Calculated properties

missing O atom near the interface of a HfSiO4 film on Si(001), d = 0.4 Å from interface 1 (upper Si(001)/a-HfSiO4 interface) into amorphous HfSiO4 by HSE06 (remark: one site in one model; one charge is only metastable; a lower structure may be missing; this method missed its lab check) -> transition level above valence band of Si (+2/+1) -0.03 eV, transition level above valence band of Si (+2/0) -0.04 eV
a regular Si-Si bond with added 2 Cl near the interface of nitrided SiO2 on Si(001), 1.2 Å into the Si from interface 1 by r2SCAN (remark: one site in one model; one charge is only metastable; the passivant doesn't stay bonded at the defect; the defect moves or rebonds away from this site; the same calculation in HSE06 missed its lab check) -> transition level above valence band of Si (0/-2) 0.79 eV
interstitial H in the Si3N4/Si(111) interface region, on the a-Si3N4 side, 0.9 Å from interface 1, bonds to N: 1 at charge +1, 1 at charge -1 by TASK (remark: one site in one model; a metastable level in HSE06; the H stays a proton, with its electrons on the stack's own atoms; the same calculation in HSE06 missed its lab check) -> transition level above valence band of Si (0/-1) 0.59 eV